Calculated properties

monoclinic HfO2, Ti-on-Hf substitution complexed with a F interstitial, charge -2, spin 1/2, about C1 symmetry, nucleus: O with 1 Ti at 1.99 Å and 2 Hf at 2.01 to 2.02 Å, 1.99 Å from the atom with the most spin by r2SCAN on HSE06 geometries → CQ(¹⁷O) 1.81 MHz, Voronoi spin population of the atom 0.017 electrons
amorphous indium-gallium oxide (1:5 In:Ga), O atom (bonded to 2 Ga at 1.77 to 1.81 Å), pristine structure from quench run 6 by r²SCAN (remark: such values missed their lab check; a learned potential made the glass) → ¹⁷O NMR quadrupolar coupling parameter C_Q 5.05 MHz, EFG asymmetry parameter η 0.46
amorphous In-Ga-Zn oxide (In:Ga:Zn = 10:1:1), In atom (bonded to 5 O; to 6 O without the defect; 2.60 Å from the defect) at an O vacancy holding one H (charge +1; as H on metal; the missing O was bonded to 4 In; nearest metals In at 2.0 Å, In at 2.5 Å, In at 2.6 Å, In at 3.4 Å and In at 4.2 Å) by LAK on r2SCAN geometries (remark: such values missed their lab check, which had only other elements; a learned potential made the glass) → ¹¹⁵In nuclear quadrupole coupling constant (C_Q) 211 MHz
AlSb in F-43m, Ti on Al's site, charge -1, 2 unpaired electrons, no free-carrier scattering, 1e20 defects/cm³ by PBEsol (partly with r2SCAN force constants) + T-matrix and Boltzmann transport (remark: the same calculation in r2SCAN missed its lab check on dopants that give free carriers; the defect's scattering is probably a little low; leaves out scattering by the defect's spin or reorientation) → LTC at 300 K with a 20 nm boundary MFP 3.77 W/(m·K), LTC at 300 K with a 100 nm boundary MFP 7.47 W/(m·K), LTC at 300 K with a 1000 nm boundary MFP 13.7 W/(m·K)
cubic Dy2O3, Mg-on-Dy substitution, lattice site of multiplicity 8 and Wyckoff letter a, bonded to 6 O, bond lengths averaging 2.28 Å by HSE06 (remark: the carriers may be the host's own; a charge may not be stable; the host's gap may be too narrow; not checked against measurements; 4f levels left out) → charge-state transition level (+3/+1) referenced to the VBM 0.54 eV, charge-state transition level (+3/+1) under the CBM 4.92 eV
amorphous In-Ga-Zn oxide (In:Ga:Zn = 5:1:6), O atom (of a hydroxyl; neighbours Zn at 1.96 Å (which has 4 O), Zn at 1.99 Å (4 O), In at 2.18 Å (4 O); H at 1.008 Å; 1.01 Å from the defect) at interstitial H (charge +1; as a hydroxyl; nearest metals Zn at 2.4 Å, Zn at 2.4 Å, In at 2.6 Å, Ga at 2.7 Å and In at 2.9 Å) by r2SCAN with a full core hole (remark: such values missed their lab check; a learned potential made the glass) → oxygen K-edge absorption threshold shift ΔE relative to the same atom in the absence of the defect 2.16 eV, centre-of-gravity shift of the O K-edge absorption spectrum with respect to the same atom in the defect-free cell 1.03 eV
rhombohedral lithium niobium oxide (LiNbO3) in R3c, No. 161, mode I cleavage on (10-11), isotypic with LiNbO3, step-containing separation plane, surface cell 5.50 Å × 9.11 Å, γ = 94° by HSE06 on r2SCAN geometries (remark: not checked against measurements; may depend on the slab's thickness; the slab may have begun to change phase, so it may depend on the thickness) → ideal work of separation to form two relaxed surfaces in the most favorable configuration found with r2SCAN 1.841 J m⁻²
amorphous gallium-zinc oxide (2:1 Ga:Zn), Zn atom (bonded to 4 O; 3.82 Å from the defect) at an O vacancy (charge 0; the missing O was bonded to 3 Ga; nearest metals Ga at 1.4 Å, Ga at 1.6 Å, Ga at 2.0 Å, Zn at 3.4 Å and Ga at 3.5 Å) by r²SCAN (remark: not checked against measurements; a learned potential made the glass; with the core hole its sign may differ) → ΔEB(Zn 1s, initial state) with respect to the pristine-film Zn average -0.18 eV, Zn 1s BE shift (initial state only, same atom, defective minus pristine) 0.15 eV
amorphous indium-zinc oxide (1:3 In:Zn), Zn atom (bonded to 4 O; 3.40 Å from the defect) at an O vacancy with one H 2.2 Å away (charge -1; as H on metal; the missing O was bonded to 1 In and 3 Zn; the metals nearest to the vacant site are Zn at 1.6 Å, In at 1.9 Å, Zn at 2.1 Å, Zn at 2.2 Å and Zn at 3.2 Å) by LAK on r2SCAN geometries (remark: such values missed their lab check; a learned potential made the glass; the structure isn't a minimum in HSE06; it may ionize in a larger cell; metals trap two of the electrons, and in HSE06 such forms are almost never as stable as charge +1) → ⁶⁷Zn NMR quadrupolar coupling parameter C_Q 14.8 MHz
reaction Rh(cyclo[CCH2CH2CHCHCH2CH2CH])(acac)* → Rh(acac)* + cyclo[CCH2CH2CHCHCH2CH2CH]* on Rh(100), acac: acetylacetonate by harmonic transition-state theory on optB88-vdW//rev-vdW-DF2 (remark: the same calculation in rev-vdW-DF2 missed its lab check on barriers; a much lower path may exist; DFT didn't follow the whole path) → log10 k_fwd (s⁻¹) at 200 °C -0.6, log10 k_fwd (s⁻¹) at 300 °C 1.9, log10 k_fwd (s⁻¹) at 400 °C 3.7, 300 °C reverse rate constant per site at unit coverages, log10(k/s⁻¹) 4.0
amorphous Sc2O3, one N2 molecule, at one cell's lowest site, centred 1.29 Å from the nearest atom of the undisturbed glass, closest contact N to Sc 2.36 Å, at rest by r2SCAN+rVV10 (remark: a learned potential made the glass; bonds of the glass change; for the intact gas, which may also react with the glass) → maximum guest harmonic frequency in the frozen-host approximation 2400 1/cm, ω_harm of the guest (2nd highest mode, fixed host) 380 1/cm, 3rd highest harmonic eigenfrequency of the guest with the glass immobilised 320 1/cm, ω_harm of the guest (4th highest mode, fixed host) 280 1/cm, ω_harm of the guest (5th highest mode, fixed host) 220 1/cm, ω_harm of the guest (6th highest mode, fixed host) 190 1/cm
alpha-Ga2O3, Zn-on-Ga substitution, defect charge +1, spin magnetic moment 2 μB by HSE06 → separation between the zinc atom and each of its 2 nearest oxygen atoms 1.96 Å, Zn–O bond-stretching force constant (2 nearest O neighbours) 5.8 eV/Å², distance between Zn and its 3rd closest O neighbor 1.96 Å, Zn–O stretching force constant for the 3rd nearest O atom 7.3 eV/Å², Zn–O distance (4th nearest O atom) 2.06 Å, bond-stretching force constant k between Zn and its 4th closest O atom 2.9 eV/Å²